Calculated properties

The H interstitial (H<sub>i</sub>) in c-boron nitride was studied in r2SCAN with HSE06 band edges (remark: a charge may not be stable; the host's gap may be too narrow; not checked against measurements), where its charge-state transition level (+/0) referenced to the VBM equals 3.92 eV, its charge-state transition level (+/0) under the CBM equals 1.87 eV, its charge-state transition level (0/-) referenced to the VBM equals 4.14 eV and its charge-state transition level (0/-) under the CBM equals 1.65 eV. the gas-phase reaction Ir(iPr-amd)(cod) → Ir(iPr-amd) + cod (cod: 1,5-cyclooctadiene, iPr-amd: N,N'-diisopropylacetamidinato) was studied in PBE0-D3(BJ) (remark: not checked against measurements), where its DH_298 (bond dissociation enthalpy) equals 479.4 kJ/mol and its entropy of reaction at 298 K and 1 bar equals 235 J/(mol K). An O atom (bonded to 4 Al at 1.85 to 1.97 Å; 2.2 Å from the defect's centre; 2.6 Å into the amorphous Al2O3 from the interface at the Ga face (0001) of Al0.25Ga0.75N) at an O vacancy (charge 0; 0.8 Å into the amorphous Al2O3 from the interface at the Ga face (0001) of Al0.25Ga0.75N) in a stack of Al2O3 on Al0.25Ga0.75N(0001) was studied in HSE06 ΔSCF (remark: atoms' shifts narrowly missed their lab check; one small model of the interface; the glass has partly ordered), where its O 1s CLS vs. mean BE inside defect-free a-Al<sub>2</sub>O<sub>3</sub> equals 0.95 eV. A Zn atom (bonded to 4 O; 3.95 Å from the defect) at an O vacancy (charge 0; the missing O was bonded to 2 In and 2 Zn; nearest metals Zn at 1.7 Å, In at 1.9 Å, In at 2.1 Å, Zn at 2.6 Å and Zn at 3.2 Å) in InGaZnO<sub>4</sub> (amorphous, quench rate = 270 K/ps) was studied in HSE06 on r2SCAN geometries (remark: such values missed their lab check; a learned potential made the glass), where its ⁶⁷Zn quadrupole coupling C_Q (eQV_zz/h) equals 31.0 MHz. the first transition state in the aqueous cleavage of the Si-H bond of Si(AsH2)(SiH3)(OH)-H (a cluster model of silicon with arsenic) by F⁻ (3 further explicit waters, etchant at 1 mol/L, associative path; at this point: Si-F forms) was studied in ωB97M-V/SMD//B3LYP-D4, where its Si-H WBO (bond to leaving group) equals 0.87, its partial charge on the central Si from IAO population analysis equals 0.90 e, its partial charge on the leaving hydrogen from intrinsic atomic orbital analysis equals -0.19 e and its Wiberg index of the developing Si···F bond equals 0.18. WCl<sub>6</sub> on unpassivated, bare Cu(111) (adsorbed as the whole molecule, 1.14 per square nanometre) was studied in rev-vdW-DF2 (remark: the same calculation in r2SCAN+rVV10 missed its lab check), where its adsorption energy (negative if bound) equals -1.79 eV. Within PBEsol + Boltzmann transport with a constant mean free path, Au<sub>7</sub>K<sub>4</sub>Ge<sub>2</sub> (space group R-3m, No. 166) (r2SCAN lattice parameters and atomic positions) (remark: the same calculation in r2SCAN missed its lab check) is found to have an apparent Hall density at T = 295 K based on the magnitude of the average R<sub>H</sub> of 0.634 ×10²² cm⁻³ and a 295 K Hall mobility per nm of MFP of 2.40 cm² V⁻¹ s⁻¹. the elementary step AlFI* → AlI* + F* on the Al-terminated (110) surface of γ-TiAl was studied in optB88-vdW//rev-vdW-DF2 (remark: the same calculation in rev-vdW-DF2 missed its lab check), where its intrinsic activation energy of the surface step, from the adsorbed reactant equals 0.54 eV. Within r2SCAN on r2SCAN+rVV10 geometries, a C atom (in C3H7O2; bonded to H, 2 O and C) of reacted EtCOOH (turned into C3H7O2 (with H from the slab, on Si)) on H/Si<sub>0.5</sub>Ge<sub>0.5</sub>(100)-(2×1) with two H per dimer, one on each atom (surface coverage 0.82 nm⁻²) (remark: one random arrangement of the alloy; other products may be lower) is found to have a Bader atomic charge q(C) in the electronic ground state of 1.08 e, a Bader charge on C in the core-hole state, including the charge of the hole of -0.05 e and a Bader electrons gained by the adsorbate upon core-hole creation (overestimates the charge transfer) of 0.17. Within CCSD(T)//ωB97X-D3(BJ), the protonolysis reaction InF3(g) + HCl(g) → InClF2(g) + HF(g) is found to have a molar reaction enthalpy Δ<sub>r</sub>H at T = 298 K of -61.6 kJ/mol. Within r2SCAN-D4//ωB97X-D3(BJ), the gas-phase ion-pair formation e⁻ + Hf(NMe2)(OH)2 → Hf(OH)2⁺ + NMe2⁻ + e⁻ (remark: not checked against measurements) is found to have a thermochemical reaction threshold ΔE(0 K) of 9.83 eV. A C atom (in C2H5; bonded to 2 H and C, and to Ru of the surface) of reacted GaEt3 (split into C4H10Ga (on Ru) and C2H5 (on Ru)) on Ru(0001)-(2×2) with 0.25 ML of O in hcp sites (surface coverage 0.99 nm⁻²) was studied in r2SCAN ΔSCF on r2SCAN+rVV10 geometries (remark: its lab check passed, but had no case like this; other products may be lower), where its binding energy of the C 1s photoemission line (zero at the Fermi level, calibrated using one measured line) equals 282.71 eV.